Computed values

Zr3AuN (Pm-3m); r2SCAN; lowest zone-center optical phonon frequency (negative if imaginary) 84.87 cm⁻¹
VSe (P6_3/mmc), +2% strain along the [0001] axis, no transverse cell relaxation; PBEsol (remark: not the ground state); lowest zone-center optical phonon frequency (negative if imaginary) 128.9 cm⁻¹
PdTeO3 (P21/m), +1% biaxial strain in the (001) plane, other dimensions held; r2SCAN+rVV10; lowest zone-center optical phonon frequency (negative if imaginary) 88.31 cm⁻¹
InAl3As4 (R3m); PBEsol; lowest zone-center optical phonon frequency (negative if imaginary) 42.24 cm⁻¹; lattice thermal conductivity (κxx + κyy + κzz)/3 at room temperature 20.64 W/(m·K); phonon thermal conductivity perpendicular to the c-axis at room temperature 25.60 W/(m·K); average lattice thermal conductivity of the isotopically pure crystal at room temperature 20.66 W/(m·K)
Cd4SeSPo2 (I-4); PET-MAD-S 1.6+D3(BJ) (machine-learned potential); lowest zone-center optical phonon frequency (negative if imaginary) 29.62 cm⁻¹
SrMo2Si2C (P4/mmm), under +2.4% shear between [100] and [001]; PBEsol; lowest zone-center optical phonon frequency (negative if imaginary) 137.2 cm⁻¹
LiAgGa2S4 (I-42m); WC; lowest zone-center optical phonon frequency (negative if imaginary) 58.99 cm⁻¹
CaSn2 (P-3m1), +4.5% uniaxial strain along [11-20], other dimensions held; PET-OMat-S (machine-learned potential); lowest zone-center optical phonon frequency (negative if imaginary) 97.72 cm⁻¹
LiScSn2O6 (R3), +2.4% strain along the [0001] axis, no transverse cell relaxation; r2SCAN; lowest zone-center optical phonon frequency (negative if imaginary) 156.3 cm⁻¹
SrAlB2O6 (R-3), on the lattice of SrInB2O6; r2SCAN; lowest zone-center optical phonon frequency (negative if imaginary) -34.77 cm⁻¹
Ca3Al2S6 (R3); PET-OMAD-S (machine-learned potential); lowest zone-center optical phonon frequency (negative if imaginary) 51.45 cm⁻¹
Mg3Zn2O5 (R-3m); PBEsol; lowest zone-center optical phonon frequency (negative if imaginary) 91.85 cm⁻¹; ⟨ε∞⟩ 3.918; direction-averaged n(0) 1.979; optical anisotropy Δn (ne − no) -0.021